DFT results

ωB97M-V//ωB97X-D3(BJ) predicts that gaseous ClCO (name: chloroformyl radical) has a Cl 3p share of the extra electron's orbital in the fragmented anion of 95 % and a root-mean-square radius of the extra electron's orbital in the fragmented anion of 1.3 Å.